First-principles data

compound & space group & case & functional & remark & result \\
\hline
LiTiP2O7 & P21 & - & mBEEF & - & largest spin moment on one atom 0.951 μB \\
Au3Cu2 & I4/mmm & Cu-site Pt, 1 in 10 & HISS & - & density of states within about 0.4 eV of the Fermi level 0.207 states/eV per atom \\
Nb5Mo4Ru & P4/mmm & - & SevenNet-l3i5 (machine-learned potential) & without LO-TO splitting & highest zone-center phonon frequency 209 cm⁻¹ \\
Mg2Zn3S3Te2 & R3m & - & r2SCAN & - & volume 24.4 Å³ per atom \\
TiNi2Sn & Fm-3m & Si substituting for Sn, 1 in 8 & LDA & - & density of states within about 0.4 eV of the Fermi level 0.660 states/eV per atom \\
SnGeTe3 & P-31m & sheet, 3 layers & rVV10 & - & cleavage energy 0.45 J/m² \\
Y3NiZn2Al3(10-10) surface & P-62m & 6.0 Å film & r2SCAN & - & density of states within about 0.2 eV of the Fermi level 0.859 states/eV per atom \\
HfNi3Ge2(10-10) surface & P63/mmc & 10.5 Å film & PBEsol & - & surface energy 1.87 J/m² \\
PdGeS & Pca21 & Ge-site P, 1 in 8 & r2SCAN & - & lattice constant a 5.902 Å; lattice constant b 5.960 Å; lattice constant c 5.871 Å; mean distance from the doped site to its 4 nearest neighbours 2.345 Å; change in volume per atom -0.292 % \\
BaMoF6 & - & (11-20) film, about 11 Å thick (on the ordered crystal's own axes), with Br for the outermost F & PBEsol & doubtful & net magnetic moment 0.25 μB per atom \\
Ba3Ge4(100) surface & Immm & 6.4 Å film & PET-MAD-S 1.6 (machine-learned potential) & - & surface energy 0.56 J/m² \\
CdCl2-type CoCl2 & R-3m & sheet, 3 layers & rev-vdW-DF2 & - & electron affinity 6.29 eV \\
ordered Mo2.5W0.5Si & P-4m2 & - & PET-OMat-S (machine-learned potential) & - & formation energy -0.28 eV per atom \\
VNbO4 & C2/c & (110) surface, 8.8 Å film & HSE06 & - & surface energy 1.12 J/m² \\
beta-TaNO & P21/c & Ta-site Cr, 1 in 8 & N12 & doubtful: it includes the strain energy of another functional's geometry & substitution energy 4.63 eV \\
kermesite (Sb2OS2) & - & 2D sheet, 2 layers & BLYP+D3 & - & ionization potential 4.85 eV \\